Computed values

LiCdSb in #216; r2SCAN+rVV10 shifted to the HSE06 gap; long-wavelength index of refraction: 3.42; electronic contribution to the dielectric constant: 11.7; refractive index n (λ = 589 nm): 4.26; absorption threshold for vertical transitions at α = 1 μm⁻¹: 1.11 eV; calculated excess of the optical onset over the energy gap: 0.06 eV; absorption threshold for vertical transitions at α = 10 μm⁻¹: 1.94 eV
EuSeO₃ in #62; r2SCAN shifted to the HSE06 gap; long-wavelength index of refraction: 2.33; electronic contribution to the dielectric constant: 5.44; refractive index n (λ = 589 nm): 2.22; birefringence in the long-wavelength limit: 0.329; birefringence (λ = 589 nm): 0.666; absorption threshold for vertical transitions at α = 1 μm⁻¹: 1.79 eV
SrSb₂Te₄ in #63; r2SCAN+rVV10 shifted to the HSE06 gap; long-wavelength index of refraction: 4.91; electronic contribution to the dielectric constant: 24.1; refractive index n (λ = 589 nm): 5.02; birefringence in the long-wavelength limit: 0.965; birefringence (λ = 589 nm): 2.131; absorption threshold for vertical transitions at α = 1 μm⁻¹: 0.65 eV
Cs₃Bi(AsO₄)₂ in #164; r2SCAN shifted to the HSE06 gap; long-wavelength index of refraction: 1.80; electronic contribution to the dielectric constant: 3.24; refractive index n (λ = 589 nm): 1.83; birefringence in the long-wavelength limit: 0.006; birefringence (λ = 589 nm): 0.006; Abbe no.: 34
RbNdBeF₆ in #11; r2SCAN shifted to the HSE06 gap; long-wavelength index of refraction: 1.46; electronic contribution to the dielectric constant: 2.13; refractive index n (λ = 589 nm): 1.47; birefringence in the long-wavelength limit: 0.012; birefringence (λ = 589 nm): 0.012; Abbe no.: 110
Ho2Ti2O7 in Fd-3m; r2SCAN shifted to the HSE06 gap (remark: 4f levels left out); long-wavelength index of refraction: 2.19; electronic contribution to the dielectric constant: 4.77; refractive index n (λ = 589 nm): 2.25; Abbe no.: 25; absorption threshold for vertical transitions at α = 1 μm⁻¹: 4.50 eV; calculated excess of the optical onset over the energy gap: 0.02 eV
C₁₉H₁₂O₂S₂ in #15; r2SCAN+rVV10 shifted to the HSE06 gap; long-wavelength index of refraction: 1.98; electronic contribution to the dielectric constant: 3.93; refractive index n (λ = 589 nm): 2.09; birefringence in the long-wavelength limit: 0.441; birefringence (λ = 589 nm): 0.550; Abbe no.: 11
YBi₂O₄Br in #123; r2SCAN shifted to the HSE06 gap; long-wavelength index of refraction: 2.27; electronic contribution to the dielectric constant: 5.15; refractive index n (λ = 589 nm): 2.36; birefringence in the long-wavelength limit: 0.095; birefringence (λ = 589 nm): 0.100; absorption threshold for vertical transitions at α = 1 μm⁻¹: 3.08 eV
C₆H₇NO₃S in #29; r2SCAN+rVV10 shifted to the HSE06 gap; long-wavelength index of refraction: 1.68; electronic contribution to the dielectric constant: 2.82; refractive index n (λ = 589 nm): 1.71; birefringence in the long-wavelength limit: 0.174; birefringence (λ = 589 nm): 0.196; Abbe no.: 31
Rb₃AuHCl in #11; r2SCAN+rVV10 shifted to the HSE06 gap; long-wavelength index of refraction: 1.79; electronic contribution to the dielectric constant: 3.20; refractive index n (λ = 589 nm): 1.87; birefringence in the long-wavelength limit: 0.037; birefringence (λ = 589 nm): 0.058; Abbe no.: 12
Rb₂MnVF₆ in #225; r2SCAN+U shifted to the HSE06 gap; long-wavelength index of refraction: 1.53; electronic contribution to the dielectric constant: 2.34; refractive index n (λ = 589 nm): 1.54; Abbe no.: 60; absorption threshold for vertical transitions at α = 1 μm⁻¹: 4.57 eV; calculated excess of the optical onset over the energy gap: 0.95 eV
RbSeO₃F in #62; r2SCAN shifted to the HSE06 gap; long-wavelength index of refraction: 1.58; electronic contribution to the dielectric constant: 2.50; refractive index n (λ = 589 nm): 1.60; birefringence in the long-wavelength limit: 0.055; birefringence (λ = 589 nm): 0.058; Abbe no.: 56
brucite (Mg(OH)₂); r2SCAN+rVV10 shifted to the HSE06 gap; long-wavelength index of refraction: 1.56; electronic contribution to the dielectric constant: 2.43; refractive index n (λ = 589 nm): 1.57; birefringence in the long-wavelength limit: 0.035; birefringence (λ = 589 nm): 0.033; Abbe no.: 73; vs measured: refractive index = 1.58 (brucite, at 589 nm), electronic permittivity = 2.5 (brucite, single crystal, along c, square of measured refractive index), size of the birefringence = 0.02 (brucite, single crystal, at 589 nm)
orthorhombic BaI₂ in #62; r2SCAN+rVV10 shifted to the HSE06 gap; long-wavelength index of refraction: 2.04; electronic contribution to the dielectric constant: 4.18; refractive index n (λ = 589 nm): 2.11; birefringence in the long-wavelength limit: 0.012; birefringence (λ = 589 nm): 0.012; Abbe no.: 22
CsCeGeS₄ in #11; r2SCAN+rVV10 shifted to the HSE06 gap; long-wavelength index of refraction: 2.03; electronic contribution to the dielectric constant: 4.12; refractive index n (λ = 589 nm): 2.08; birefringence in the long-wavelength limit: 0.064; birefringence (λ = 589 nm): 0.073; Abbe no.: 31
C₁₇H₁₈O₃ in #2; r2SCAN+rVV10 shifted to the HSE06 gap; long-wavelength index of refraction: 1.74; electronic contribution to the dielectric constant: 3.02; refractive index n (λ = 589 nm): 1.78; birefringence in the long-wavelength limit: 0.295; birefringence (λ = 589 nm): 0.347; Abbe no.: 22
BaZnMo2O8 in P-3m1; r2SCAN shifted to the HSE06 gap; long-wavelength index of refraction: 1.89; electronic contribution to the dielectric constant: 3.56; refractive index n (λ = 589 nm): 1.92; birefringence in the long-wavelength limit: 0.014; birefringence (λ = 589 nm): 0.017; Abbe no.: 33
NaFe(PO4)F in C2/c; r2SCAN+U shifted to the HSE06 gap; long-wavelength index of refraction: 1.73; electronic contribution to the dielectric constant: 2.99; refractive index n (λ = 589 nm): 1.78; birefringence in the long-wavelength limit: 0.086; birefringence (λ = 589 nm): 0.114; Abbe no.: 21
ordered Ba₀.₂Sr₀.₈O in #12; r2SCAN shifted to the HSE06 gap; long-wavelength index of refraction: 1.85; electronic contribution to the dielectric constant: 3.42; refractive index n (λ = 589 nm): 1.88; birefringence in the long-wavelength limit: 0.002; birefringence (λ = 589 nm): 0.002; Abbe no.: 34
Cu₂HfSe₃ in #11; r2SCAN+rVV10 shifted to the HSE06 gap; long-wavelength index of refraction: 2.99; electronic contribution to the dielectric constant: 8.96; refractive index n (λ = 589 nm): 3.18; birefringence in the long-wavelength limit: 0.489; birefringence (λ = 589 nm): 0.800; absorption threshold for vertical transitions at α = 1 μm⁻¹: 1.16 eV
Ba₅Sm₈Mn₄O₂₁ in #87; r2SCAN+U shifted to the HSE06 gap; long-wavelength index of refraction: 2.01; electronic contribution to the dielectric constant: 4.06; refractive index n (λ = 589 nm): 2.06; birefringence in the long-wavelength limit: 0.028; birefringence (λ = 589 nm): 0.032; Abbe no.: 32
SrCoO3 in C2/c; r2SCAN+U shifted to the HSE06 gap; long-wavelength index of refraction: 2.34; electronic contribution to the dielectric constant: 5.49; refractive index n (λ = 589 nm): 2.52; birefringence in the long-wavelength limit: 0.318; birefringence (λ = 589 nm): 0.391; Abbe no.: 8.9
YAc₂MoO₆ in #14; r2SCAN+U shifted to the HSE06 gap; long-wavelength index of refraction: 2.17; electronic contribution to the dielectric constant: 4.69; refractive index n (λ = 589 nm): 2.23; birefringence in the long-wavelength limit: 0.021; birefringence (λ = 589 nm): 0.022; Abbe no.: 24
RbAuH₂F₈ in #12; r2SCAN+rVV10 shifted to the HSE06 gap; long-wavelength index of refraction: 1.59; electronic contribution to the dielectric constant: 2.52; refractive index n (λ = 589 nm): 1.62; birefringence in the long-wavelength limit: 0.052; birefringence (λ = 589 nm): 0.054; Abbe no.: 29
Li₂HfTiIr₂Ge₂ in #115; r2SCAN shifted to the HSE06 gap; long-wavelength index of refraction: 3.88; electronic contribution to the dielectric constant: 15.0; refractive index n (λ = 589 nm): 4.61; birefringence in the long-wavelength limit: 0.005; birefringence (λ = 589 nm): 0.043; absorption threshold for vertical transitions at α = 1 μm⁻¹: 2.43 eV
InSbS₄ in #74; r2SCAN shifted to the HSE06 gap; long-wavelength index of refraction: 2.61; electronic contribution to the dielectric constant: 6.81; refractive index n (λ = 589 nm): 2.86; birefringence in the long-wavelength limit: 0.106; birefringence (λ = 589 nm): 0.165; absorption threshold for vertical transitions at α = 1 μm⁻¹: 1.83 eV
Cs₂KMo₃F₁₂ in #166; r2SCAN+U shifted to the HSE06 gap; long-wavelength index of refraction: 1.55; electronic contribution to the dielectric constant: 2.40; refractive index n (λ = 589 nm): 1.56; birefringence in the long-wavelength limit: 0.035; birefringence (λ = 589 nm): 0.036; Abbe no.: 50
BaAgP₃O₉ in #19; r2SCAN shifted to the HSE06 gap; long-wavelength index of refraction: 1.63; electronic contribution to the dielectric constant: 2.64; refractive index n (λ = 589 nm): 1.64; birefringence in the long-wavelength limit: 0.019; birefringence (λ = 589 nm): 0.020; Abbe no.: 73
BaSnO₂ in #14; r2SCAN shifted to the HSE06 gap; long-wavelength index of refraction: 2.23; electronic contribution to the dielectric constant: 4.97; refractive index n (λ = 589 nm): 2.44; birefringence in the long-wavelength limit: 0.092; birefringence (λ = 589 nm): 0.284; absorption threshold for vertical transitions at α = 1 μm⁻¹: 2.26 eV
AsO₂ in #15; r2SCAN shifted to the HSE06 gap; long-wavelength index of refraction: 2.18; electronic contribution to the dielectric constant: 4.77; refractive index n (λ = 589 nm): 2.25; birefringence in the long-wavelength limit: 0.173; birefringence (λ = 589 nm): 0.193; Abbe no.: 25
K₅SbO₄Br₂ in #38; r2SCAN+rVV10 shifted to the HSE06 gap; long-wavelength index of refraction: 1.65; electronic contribution to the dielectric constant: 2.74; refractive index n (λ = 589 nm): 1.68; birefringence in the long-wavelength limit: 0.010; birefringence (λ = 589 nm): 0.010; Abbe no.: 32
C₃H₁₆F₇N in #173; r2SCAN+rVV10 shifted to the HSE06 gap; long-wavelength index of refraction: 1.38; electronic contribution to the dielectric constant: 1.91; refractive index n (λ = 589 nm): 1.39; birefringence in the long-wavelength limit: 0.036; birefringence (λ = 589 nm): 0.036; Abbe no.: 100